| formula | space group | system | method | result |
|---|---|---|---|---|
| V<sub>2</sub>TiSrO<sub>8</sub> | C2/m | - | DFT-r2SCAN | net magnetization 0.00 Bohr magnetons per atom |
| ZnCuAgGeTe<sub>4</sub> | I-4 | - | DFT-r2SCAN | heat of formation -0.21 eV/atom |
| gadolinium oxynitrate | Aem2 | (010) slab | r2SCAN+rVV10 | semilocal ionization energy 7.66 eV; depth of the conduction band minimum below the vacuum level in semilocal DFT 4.31 eV |
| AlCoLu | Amm2 | - | DFT-r2SCAN | shear modulus of elasticity 55 GPa; elastic modulus (E) 138 GPa |